MnCl2Br2 (space group P-1), neutral Cl vacancy, 30-atom cell; r2SCAN+rVV10; net spin moment of the cell 19 μB; largest spin moment on one atom 3.802 μB
monoclinic Bi3SbSTe5 (space group Cm, no. 8), Bi_Te^0 center (site 2 of 5), 30 atoms/cell; HISS (remark: doubtful); net spin moment of the cell 0.500 μB; largest spin moment on one atom 0.145 μB
rhombohedral Cd3Zn4Te7 (space group R3m, no. 160), Cu_Cd center (site 2 of 3), site fraction 1/9; PBEsol (remark: doubtful); net spin moment of the cell 0.473 μB; largest spin moment on one atom 0.069 μB
MgCd5S4Te2 (space group Cm), neutral Cd vacancy (site 3 of 5), 36-atom cell; PBEsol+D3(BJ) (remark: doubtful); net spin moment of the cell 0.411 μB; largest spin moment on one atom 0.139 μB
monoclinic As2Se3 (space group C2/m, no. 12), W_As center (3-fold site), site fraction 1/12; PBEsol+SOC (remark: doubtful: the moment doesn't fit the electron count, so bands are partly filled on this k-mesh); net spin moment of the cell 2.485 μB; largest spin moment on one atom 1.373 μB; largest orbital moment on one atom, in size 0.168 μB
trigonal BaCo2F6 (space group P-31m, no. 162), Mn_Co center, site fraction 1/6; PBEsol; net spin moment of the cell 20 μB; largest spin moment on one atom 4.347 μB
monoclinic RhCo3PtAg (space group Cm, no. 8), In_Ag center, site fraction 1/6; r2SCAN (remark: doubtful); net spin moment of the cell 41.99 μB
monoclinic Sc2GaAlN4 (space group Pm, no. 6), V_Sc^0 center (site 1 of 2), 32 atoms/cell; r2SCAN; net spin moment of the cell 3 μB; largest spin moment on one atom 0.660 μB
InSiTe3 (space group P-31m), Ru substituting for In, 1 in 6; HSE06 (remark: doubtful); net spin moment of the cell 0.500 μB; largest spin moment on one atom 0.115 μB
orthorhombic SiO2 (space group Ama2, no. 40), P_O center (site 3 of 3), site fraction 1/24; TASK; net spin moment of the cell 1.002 μB; largest spin moment on one atom 0.411 μB
ThIn2PbTe4 (space group P2/m), I substituting for Te (next to 3 In, 2 Pb and 1 Th), 1 in 16; r2SCAN+rVV10 (remark: doubtful: the moment doesn't fit the electron count, so bands are partly filled on this k-mesh); net spin moment of the cell 0.833 μB; largest spin moment on one atom 0.163 μB
tetragonal Li4NpO5 (space group I4/m, no. 87), H_i^0 center, 30 atoms/cell; PBEsol+U; net spin moment of the cell 4 μB; largest spin moment on one atom 1.684 μB